Crystal	System	Functional	Remark	out-of-plane polar cation–anion displacement in cation layer 2 [Å]	out-of-plane polar cation–anion displacement in cation layer 3 [Å]	out-of-plane polar cation–anion displacement in cation layer 4 [Å]	out-of-plane polar cation–anion displacement in cation layer 5 [Å]	out-of-plane polar cation–anion displacement in cation layer 6 [Å]	out-of-plane polar cation–anion displacement in cation layer 7 [Å]
short-circuited W(110)/Pca2_1-Hf0.5Zr0.5O2(001)/W(110) heterostructure	8 cation planes thick, ordered alloy, bcc W strained to fit the film, abrupt single-domain model, polarization counted from cubic fluorite, with Ta in place of the metal of the electrode's first plane at its top interface, polarized away from the top interface, planes counted from the interface that the polarization points away from	r2SCAN+rVV10	not checked against measurements	0.30	0.31	0.32	0.32	0.32	0.32